Simulation summary

With r2SCAN+rVV10, we obtain for BaIn₂Te₄ (space group Cccm, no. 66) a rigidity modulus of 14 GPa and a modulus of elasticity of 36 GPa.
Calculations on the (110) surface of Al2GeSe (space group I-42d) with r2SCAN+rVV10 yield an ionization energy of 5.20 eV.
Calculations on TiTa₅C₄ (space group C2/m, no. 12) with r2SCAN meta-GGA yield a volume per atom of 12.6 Å^3/atom.
Calculations on the (110) facet of HoPd₂Si (space group Pnma, no. 62) with r2SCAN meta-GGA yield a vacuum work function of 4.10 eV.
Calculations on BiGaO₄ (space group Cmmm, no. 65) with r2SCAN meta-GGA yield a rigidity modulus of 82 GPa and a modulus of elasticity of 215 GPa.
Calculations on RbCuHfS₃ (space group Cmcm, no. 63) with r2SCAN meta-GGA yield a volumetric mass density of 5.23 g/cm3, an energy relative to the most stable decomposition products of -97 meV per atom and a crystal binding energy relative to isolated atoms of 4.79 eV/atom.
With r2SCAN meta-GGA, we obtain for the (001) facet of monoclinic Ag₂CO₃ a surface energy γ of 0.34 J/m².
With r2SCAN meta-GGA, we obtain for the (110) surface of BaIn2O4 (space group Pnma) a surface energy γ of 1.11 J/m².
Calculations on Nb₂Mo₂MnBeAlSi (space group P4/mbm, no. 127) with r2SCAN meta-GGA yield a rigidity modulus of 124 GPa and a modulus of elasticity of 305 GPa.
Calculations on InP₂O₂N₃ (space group P2₁/c, no. 14) with r2SCAN meta-GGA yield a magnetic moment per atom of 0.00 μB/atom.
With r2SCAN+rVV10, we obtain for CsKMg₂F₆ (space group Cmcm, no. 63) a volume per atom of 14.1 Å^3/atom.
Calculations on CaLa₂SnO₆ (space group P2₁/c, no. 14) with r2SCAN+rVV10 yield a volumetric mass density of 6.23 g/cm3, an energy relative to the most stable decomposition products of -11 meV per atom and a crystal binding energy relative to isolated atoms of 6.29 eV/atom.
Calculations on IrIn₃ (space group Cmcm, no. 63) with r2SCAN meta-GGA yield a volume per atom of 20.9 Å^3/atom.
With SCAN, we obtain for RhPd2Au3Be4 (space group Amm2) a volumetric mass density of 12.73 g/cm3 and a D(E_F) of 0.20 per eV per atom.
Calculations on Zn2TaN3 (space group Cmc21) with r2SCAN+rVV10 yield a ΔE_f of -0.72 eV/atom.
With r2SCAN meta-GGA, we obtain for NiAu₂Pb₃Bi₃ (space group P6̄2m, no. 189) a magnetic moment per atom of 0.00 μB/atom.
With r2SCAN meta-GGA, we obtain for KSc₃Hf₂N₆ (space group P3̄m1, no. 164) a rigidity modulus of 113 GPa and a modulus of elasticity of 277 GPa.
With the study of a defect (r2SCAN, against HSE06's band edges), we obtain for an arsenic-for-selenium substitution in Ac₃BSe₆ (space group Cmc2₁, no. 36) an E_form (mid-gap Fermi level, growth conditions favoring the defect) of 2.57 eV.
Experimentally, ScAl2 (Fd-3m) has a density of 3.017 g/cm³ (X-ray density). Calculations on ScAl₂ (space group P6/mmm, no. 191) with r2SCAN meta-GGA yield a volumetric mass density of 3.01 g/cm3, an energy relative to the most stable decomposition products of 33 meV per atom, a crystal binding energy relative to isolated atoms of 4.24 eV/atom and a D(E_F) of 0.35 per eV per atom.
With an estimate of Ce³⁺'s light (r2SCAN+U ΔSCF and a learned potential's force constants), we obtain for Ca₁₈Ac₉P₈NBr₃₆ (space group P3m1, no. 156) an estimated Ce³⁺ Stokes shift of 0.40 eV and an estimated PL linewidth of each Ce(III) doublet component at T = 300 K of 264 meV.
Calculations on Sr₂CO₄ (space group Pnma, no. 62) with r2SCAN+rVV10 yield a volume per atom of 11.9 Å^3/atom.
With r2SCAN+U, we obtain for Ni₄V₉O₂₇ (space group P1̄, no. 2) (remark: the magnetic order is undecided) a largest local moment of 1.68 μB, a saturation magnetic polarisation J_s of 0.18 T and a FM stabilisation energy against the most favourable competing order of 0.0 meV per magnetic atom.
With HSE06+D3, we obtain for LuBiO4 (space group Pbcm) a volume per atom of 12.3 Å^3/atom.
With HSE06 hybrid DFT, we obtain for Mg₂Ge₃O₈ (space group P4₃32, no. 212) an energy relative to the most stable decomposition products of 37 meV per atom.